DFT results

crystal  system  functional  remark  result
gaseous HfS2  name: hafnium disulfide  ωB97M-V without VV10//ωB97X-D3(BJ)  -  total dipole moment 7.13 D
aqueous cleavage of the Si-N bond of Si(NH2)2(OH)-NHSiH3 (a cluster model of silicon nitride) by water (helped by acetic acid)  3 added explicit waters, c(etchant) = 1 mol/L, along the associative path  ωB97M-V/C-PCM//B3LYP-D4  this method missed its lab check; probably overstates the barrier, as another protonated group would leave first; ωB97M-V's Si-N barriers are far below those from measured etch rates  Gibbs energy of activation at 25 °C taken as the largest increase from the reactants or any preceding minimum 42.9 kJ/mol; base-10 logarithm of the per-bond Eyring rate in s⁻¹ at 25 °C and an etchant concentration of 1 mol L⁻¹ 5.3
thermal ALD of Mo on Mo(110) from MoCl4, then CH3CH(CH3)OH  doses: 10 Pa for 2 s then 100 Pa for 10 s, with 5 s purges  a mean-field microkinetic model on rev-vdW-DF2 (worse than guessing on published processes)  this model missed its lab check; no growth of Mo; that may be false, as this functional puts deposition too far uphill  net GPC (Mo, 100 °C) 0.00 atoms/nm²; net GPC (Mo, 200 °C) 0.00 atoms/nm²; net GPC (Mo, 300 °C) 0.00 atoms/nm²
Sc-substituted GaN(0001) (one Sc at the closest equivalent top-layer position with no bond to the reaction site, surface otherwise H-covered)  reaction NH3(g) + CH3* → NH2* + CH4(g) (exchange with a surface group; the molecule's H atom bonds to the surface group's C atom, and the rest of the molecule stays on the surface) at a surface Ga atom, 75% H coverage of the top-layer atoms, H bonded to a neighbouring Ga, lateral cell area 1.05 nm²  transition-state theory on RPBE//r2SCAN+rVV10  not checked against measurements; the barrier may be largely the molecule's release from another site; the surface rearranged as it relaxed  log₁₀ of the rate of crossing the barrier from the gas, per free site, in s⁻¹, at p = 1 Torr and T = 700 °C -5.0; log₁₀ of the rate of crossing the barrier from the gas, per free site, in s⁻¹, at p = 1 Torr and T = 900 °C -3.8; log₁₀ of the rate of crossing the barrier from the gas, per free site, in s⁻¹, at p = 1 Torr and T = 1100 °C -2.9
isolated neutral Mn–Fe atom pair  lowest-energy state found, zero impact parameter, as a function of c.m. collision energy  scalar-relativistic PBE0  not checked against measurements  distance of closest approach at 1 eV 1.905 Å; distance of closest approach at 3 eV 1.671 Å; distance of closest approach at 10 eV 1.317 Å; distance of closest approach at 30 eV 1.109 Å; distance of closest approach at 100 eV 0.893 Å; distance of closest approach at 300 eV 0.697 Å
one Au atom on free-standing monolayer 1H-WS2 with a vacancy of one W and three of its S neighbours (cut from the upper face)  at the transition state for passing through  r2SCAN+rVV10  -  signed height from the midplane of the layer, positive above -1.29 Å; net Bader charge of Au -0.17 e; Hirshfeld magnetic moment of Au 0.04 Bohr magnetons; net spin moment 1 Bohr magnetons; shortest gold–sulfur distance 2.46 Å; shortest gold–tungsten distance 2.68 Å
titanium-doped wurtzite ZnO (2.08% of the cation sites) with 2.08% compensating cation vacancies  zero external stress, random alloy modelled by one Zn₄₆TiO₄₈ SQS  r2SCAN+rVV10  -  crystallographic density 5.639 g/cm3; effective polar phonon frequency normal to the c axis 395 1/cm; effective polar phonon frequency (∥ c) 368 1/cm
Ag_Co defect 0.9 Å beneath the Co/Si-terminated (100) surface of CoSi  Ag shifts off the site during geometry optimization  rev-vdW-DF2  -  Ag z-coordinate relative to the top atoms of the clean slab (positive towards vacuum) 0.82 Å; deviation of the silver atom from the regular lattice position 1.68 Å; distance between Ag and the closest Si atom 2.47 Å; distance between Ag and the closest Co atom 2.80 Å; net Bader charge of Ag -0.13 e; largest atomic displacement in the host lattice 0.31 Å
vacancy-compensated Eu-doped HfO₂ (monoclinic, P21/c) with 12.5% Eu on cation sites and 3.12% vacancies on O sites  zero external stress, random alloy modelled by one Hf₂₈Eu₄O₆₂ SQS  r2SCAN+rVV10  not checked against measurements  orientationally averaged ε∞ 4.49
amorphous Ga-Zn-O with Ga:Zn = 5:1  O atom (neighbours Ga at 1.84 Å (which has 4 O), Ga at 1.85 Å (4 O), Ga at 1.93 Å (3 O); 3.67 Å from the defect) at an O vacancy (charge +1; the missing O was bonded to 3 Ga; nearest metals Ga at 1.8 Å, Ga at 2.1 Å, Ga at 2.6 Å, Ga at 3.1 Å and Ga at 3.1 Å)  LAK on r2SCAN geometries  not checked against measurements; a learned potential made the glass; this form is never the stable one in HSE06  ¹⁷O isotropic hfcc -58.3 MHz; principal ¹⁷O HFCC (smallest in magnitude) -50.2 MHz; ¹⁷O hyperfine principal value (intermediate in magnitude) -50.5 MHz; ¹⁷O HFC tensor principal value of greatest magnitude -74.1 MHz
splitting of the silicon–bromine bond of SiH(SiH₃)₂–Br (a cluster mimicking silicon etched with a halogen) by solvent water with assistance from HF  3 added explicit waters, c(etchant) = 1 mol/L, along the associative path  PBE0-D3(BJ)/SMD//B3LYP-D4  this method missed its lab check; the change with temperature is unreliable; rough, as its top isn't a saddle  base-10 logarithm of the per-bond Eyring rate in s⁻¹ at 80 °C and an etchant concentration of 1 mol L⁻¹ 6.3
H-covered Si(001)-2×1  reaction GeH2(g) + H* → GeH3* (insertion in a surface bond) at a surface Ge atom next to Si, lateral cell area of 2.36 nm²  ωB97M-V//r2SCAN+rVV10 with a CCSD(T) cluster correction  not checked against measurements  energy of adsorption before reaction, with negative values for bound states -0.89 eV; E_rxn (product vs. separated reactants) -2.23 eV